Simulation summary

* monoclinic HfNb₂Zr₂N₅ [Cm]: SevenNet-0 (machine-learned potential) compression modulus 289 GPa
* orthorhombic In₂GaAl₂N₅ [Imm2]: PET-OMat-S (machine-learned potential) compression modulus 151 GPa
* Zn2SeTe [P3m1]: PBE compression modulus 48 GPa
* Y2Sc6AlInN10 [P1]: PET-OMAD-S (machine-learned potential) compression modulus 182 GPa